DFT results

formula & space group & system & functional & remark & surface formation energy [J m⁻²] \\
\hline
trigonal PdPt2Te6 & P-31m & (11-20) face, d_slab = 10.5 Å & PBEsol & doubtful: the cell, or its vacuum, may be too small for this result & 0.63 \\
InAl2Sb3 & Imm2 & (010) surface, 20.0 Å film & PET-OMat-S (machine-learned potential) & - & 0.52 \\
tetragonal AgBHg2Se4 & I-4 & (100) face, d_slab = 14.4 Å & HSE12 & doubtful: it includes the strain energy of another functional's geometry & 0.41 \\
rhombohedral MgPd4Sn2Y & R-3m & (11-20) face, d_slab = 11.5 Å & r2SCAN & - & 1.02 \\
orthorhombic RuV2 & Cmcm & (001) face, d_slab = 10.5 Å & PBEsol & - & 3.03 \\
Sr2Pd4P3 & I-4m2 & (100) surface, 8.4 Å film & PBEsol & - & 1.24 \\
monoclinic Mo10Ta & C2/m & (100) face, d_slab = 5.6 Å & PET-OMat-S (machine-learned potential) & - & 3.09 \\
orthorhombic CaPb4S5 & Immm & (100) face, d_slab = 8.3 Å & SG4 & - & 0.44 \\
chalcopyrite AgInSe2 & I-42d & (110) face, d_slab = 8.6 Å & SCAN & doubtful: it includes the strain energy of another functional's geometry & 0.35 \\
tetragonal IrNb8 & I4/mmm & (100) face, d_slab = 4.8 Å & r²SCAN+SOC & - & 2.79 \\
trigonal CGa6Hf10 & P-31m & (10-11) face, d_slab = 8.7 Å & r²SCAN+SOC & doubtful: it includes the strain energy of another functional's geometry & 2.08 \\
monoclinic CuLi5O4 & C2/m & (100) face, d_slab = 4.5 Å & SevenNet-0 (machine-learned potential) & - & 1.31 \\
rhombohedral As2AuCs3K2 & R-3m & (11-20) face, d_slab = 8.9 Å & PET-MAD-S 1.6 (machine-learned potential) & - & 0.36 \\
tetragonal Ge3LaPt & I4mm & (100) face, d_slab = 9.0 Å & r²SCAN+SOC & - & 0.82 \\
monoclinic CsHSe & P21/m & (110) face, d_slab = 10.8 Å & HSE06 & - & 0.07 \\
orthorhombic Ca3N3V & Cmcm & (001) face, d_slab = 10.0 Å & HSE06 & - & 0.91 \\